* (101) Ti3TaN2 surface [Cmcm]: DFT-r2SCAN surface energy σ 2.47 J/m2
* (103) AgMgGaTe3 surface [I-42d]: r2SCAN+rVV10 surface energy σ 0.52 J/m2
* MgAl2H8 (magnesium alanate) [P-3m1]: r2SCAN+rVV10 volume per atom 12.2 Å³/atom
* fluorite-type PtGa2 [Fm-3m]: r2SCAN+rVV10 crystal density 10.75 g/cm³, decomposition energy (negative if stable) 10 meV per atom, cohesive energy 4.67 eV atom⁻¹, density of states at the Fermi energy 0.35 per eV per atom
* Fe2Pt5 [C2/c]: DFT-r2SCAN ΔEf -0.24 eV atom⁻¹
* Ag24Mg7CrF48 [P-1]: DFT-r2SCAN crystal density 5.84 g/cm³, decomposition energy (negative if stable) 28 meV per atom, cohesive energy 3.57 eV atom⁻¹, density of states at the Fermi energy 0.22 per eV per atom
* WTc2Si [Fm-3m], (110) surface: DFT-r2SCAN work function φ 4.66 eV
* (111) ScZr2Sb surface [P42/mmc]: DFT-r2SCAN surface energy σ 1.29 J/m2